First-principles data

1. BeTi(AsO4)2 (space group I-4, No. 82), neutral V_O defect, O-rich limit: HSE06 formation energy 1.76 eV
2. Ni4Mn4Ti7TaO24 (space group R3), neutral O vacancy, O-rich: r2SCAN formation energy 5.34 eV
3. La2Cu6Ti7TaO24 (space group R-3, No. 148), neutral V_O defect, O-rich limit: r2SCAN formation energy 4.19 eV
4. MnFeRh2 (space group Fm-3m), neutral Fe vacancy, Fe-rich: r2SCAN formation energy 3.13 eV
5. IrOsSbTeSeS (space group P21, No. 4), neutral V_Te defect, Te-rich limit: r²SCAN+rVV10 formation energy 4.64 eV
6. NaBiS2 (space group R-3m, No. 166), neutral V_Bi defect, Bi-rich limit: r²SCAN+rVV10 formation energy 3.99 eV
7. M'-YTaO4 (space group P2/c), neutral O vacancy, O-rich: HSE06 formation energy 6.06 eV
8. Sr3Ge4Se (space group I4/mcm, No. 140), neutral V_Se defect, Se-rich limit: r2SCAN formation energy 4.50 eV
9. Sc4TeS5 (space group C2), neutral Sc vacancy, Sc-rich: r2SCAN formation energy 6.71 eV
10. Sc3Hf2Pt2Cu3Sn5 (space group C2, No. 5), neutral V_Cu defect, Cu-rich limit: r2SCAN formation energy 1.36 eV
11. Mn2W3N5 (space group P-6m2, No. 187), neutral V_N defect, N-rich limit: r2SCAN formation energy 0.92 eV
12. K2Li3MnO4 (space group I41/acd, No. 142), neutral V_O defect, O-rich limit: r²SCAN+U formation energy 4.90 eV